According to r2SCAN, monoclinic indium gallium hafnium oxide (In2Ga2Hf5O16) in No. 12 has a G of 77 GPa and a modulus of elasticity in tension of 202 GPa.

According to r2SCAN, tetragonal Li10Ca9La6Mg4Au16Te15 in No. 123 (wavelength: 633, thickness: 10) has a lowest of the three principal plasma energies of 0.02 eV, an intermediate principal plasma energy normalized to the largest of 1, an optical reflectivity at a wavelength of 633 nm of 60 %, a plasmonic figure of merit −ε′/ε″ at 633 nm of 0.71, a CIE 1976 lightness (L*) of 72 and a redness (a*) of 9.

At the r²SCAN+rVV10, harmonic level, Ba2AgBi in Fm-3m (element: Ag) shows a r2SCAN rms vibrational amplitude of Ag per Cartesian direction at 298 K of 0.184 Å.

According to r²SCAN+rVV10, the (100) surface of PtTe4 in P4/m has a work function Φ of 4.64 eV.

At the TASK level, trigonal MgAs2Cl2 in No. 164 shows a calculated band gap of 2.47 eV.

According to anisotropic Eliashberg theory in r²SCAN, hexagonal Zr3Nb2Os3 intermetallic in No. 193 has a T_c (anisotropic Eliashberg, r2SCAN) of 3.5 K.

According to r2SCAN, tetragonal lanthanum copper oxide (La3Cu2O6) in No. 139 has a lowest of the three principal plasma energies of 0.01 eV, an intermediate principal plasma energy normalized to the largest of 1, a solar absorptance of a flat surface of 71 %, a T_vis (daylight, 10 nm thick film) of 89 %, a plasmonic figure of merit −ε′/ε″ at 633 nm of 0.00 and an optical reflectivity at a wavelength of 633 nm of 10 %.

At the r²SCAN with spin-orbit coupling level, RbPbAt3 in R3c shows a CB-edge spin splitting Δ_c from r2SCAN of 129 meV, a coefficient of the k-linear term in the conduction-band-edge spin splitting calculated with r2SCAN of 2.13 eV Å, a relative weight of the Rashba component in the r2SCAN conduction-band-edge spin texture of 100 %, a single-axis share of the spin texture at the conduction band minimum in r²SCAN of 50 %, a r2SCAN overall share of conduction-band-edge spins along a single axis of 50 % and a valley splitting at the valence band maximum (r2SCAN) of 0.000 meV.

At the Meep, on r²SCAN level, TaVP4 in Cm shows a 365 nm extinction ratio as a wire-grid polarizer of 58.6 dB and a WGP transmittance at 365 nm of 57 %.

According to r²SCAN+rVV10, a (10-1) slab of triclinic lithium silver telluride (LiAgTe6) in No. 1 (remark: may be polar) has a specific surface energy of 0.35 J/m2.

At the PBEsol level, orthorhombic AcHg2 intermetallic in No. 74 shows a net magnetic moment μ of 0.00 μB/atom.

According to r2SCAN, monoclinic ScSbO4 in No. 13 (temperature: 300) has a highest principal lattice thermal conductivity (LTC) at 300 K from an r2SCAN phonon BTE calculation of 18.06 W/(m K), a lattice contribution to the thermal conductivity at 300 K (directional average, single isotope per element, r2SCAN + BTE) of 15.93 W/(m K), a fractional four-phonon contribution to the inverse lifetime of heat-carrying phonons at 300 K from Boltzmann transport theory at the r2SCAN level of 2.3 %, a cutoff MFP giving half of the total lattice thermal conductivity at 300 K by the BTE with the r2SCAN meta-GGA of 58.8 nm, a phononic thermal conductivity κ_ph parallel to the crystallographic a axis at 300 K from the BTE at the r2SCAN level of 14.99 W/(m K) and a κ_lat,b (300 K, BTE, r2SCAN) of 14.58 W/(m K).

According to r2SCAN, a (001) slab of orthorhombic RaAu intermetallic in No. 62 has a work function Φ of 2.28 eV.

As measured, MoO3 (MoO3 type, Pnma) has a formation enthalpy of -745.6 kJ/mol (298 K). According to HSE06, orthorhombic molybdenum oxide (MoO3) in No. 63 (non-spin-polarized) has a formation energy from the elements of -1.88 eV per atom.

According to r2SCAN, CaMnF4 in I41/a has a formation energy from the elements of -3.55 eV per atom.

According to r2SCAN, rhombohedral Co3Sn3Ge3IrTe6 in No. 148 has a volume of 22.9 Å3/atom.

At the r2SCAN level, hexagonal zirconium nickel arsenide (Zr2NiAs2) in No. 194 shows a density of 7.42 g cm⁻³, a decomposition energy ΔE_d (compound minus competing phases) of -34 meV/atom, a cohesive energy of 5.49 eV per atom and an electronic DOS g(E_F) of 0.16 per eV per atom.

According to r²SCAN+rVV10, a (100) slab of monoclinic LuScBr4Cl2 in No. 12 has a specific surface energy of 0.09 J/m2.

At the r²SCANh level, rhombohedral lead nickel manganese oxide (PbNiMn2O6) in No. 148 shows a volume of 12.7 Å3/atom.

As measured, WO3 (P21/c) has a density of 7.16 g/cm³ and a cohesive energy of 2439.8 kJ/mol (atomisation enthalpy at 298 K). According to r2SCAN, WO3 in R3c has a density of 7.13 g cm⁻³, a decomposition energy ΔE_d (compound minus competing phases) of 10 meV/atom and a cohesive energy of 6.43 eV per atom.

At the r²SCAN+rVV10 level, cubic calcium indium nitride (CaIn3N4) in No. 215 shows a density of 5.62 g cm⁻³, a decomposition energy ΔE_d (compound minus competing phases) of 315 meV/atom, a cohesive energy of 3.79 eV per atom and an electronic DOS g(E_F) of 1.09 per eV per atom.

At the r2SCAN level, monoclinic Ba2La2Nd2Mg3HfTa2O18 in No. 14 shows a volume of 13.1 Å3/atom.

At the HSE06 level, Gd3Y5O12 in P1 shows a calculated minimum direct band gap of 5.44 eV.

According to HSE06, Rb2SnTe3 in P-1 has a net magnetic moment μ of 0.00 μB/atom.